{"compound": "As_Si at the (131) twin boundary in C54 TiSi₂", "system": "replacing Si at 1.5 Å from the GB plane, one solute per 0.73 nm² of boundary, axes chosen so that a < b < c", "method": "r2SCAN meta-GGA", "remark": "not checked against measurements", "energy change on moving the solute from a substitutional site in bulk TiSi₂ to the segregation site [eV]": 0.06}